Simulation summary

Task: estimate the TASK result for PtZrS4 in #10 (uniaxial strain ε = +0.5% along [001]) (remark: doubtful).
Answer: reciprocal of the direction-averaged inverse hole effective mass 1.027 m_0

Task: estimate the PBEsol result for Au2Se in #224.
Answer: reciprocal of the direction-averaged inverse hole effective mass 0.603 m_0, G_H 1.88 GPa, E_VRH 5.58 GPa, C11 68.48 GPa and C12 64.97 GPa

Task: estimate the r2SCAN-L result for B2PAs in R3m (+2.4% biaxial strain in the (10-10) plane).
Answer: reciprocal of the direction-averaged inverse hole effective mass 0.260 m_0, strain energy 16.41 meV atom⁻¹ and half-trace of the in-plane stress tensor (compression negative) 8.451 GPa

Q: What does GLLB-SC give for SiH8 in #119 (remark: doubtful)?
A: The reciprocal of the direction-averaged inverse hole effective mass is 4.622 m_0.

Q: What does PBEsol give for ZrNiO3 in #148 (remark: doubtful)?
A: The reciprocal of the direction-averaged inverse hole effective mass is 5.757 m_0.

Task: estimate the r2SCAN+rVV10 result for carbon bisulfide in #64 (under 0.5 GPa pressure) (remark: doubtful).
Answer: reciprocal of the direction-averaged inverse hole effective mass 1.022 m_0

Q: What does HSE06 give for AuAlGeSe4 in I-4 (remark: doubtful)?
A: The reciprocal of the direction-averaged inverse hole effective mass is 1.267 m_0.

Q: What does rVV10 give for C5H5BrClN in #29 (under 2 GPa pressure)?
A: The reciprocal of the direction-averaged inverse hole effective mass is 2.908 m_0.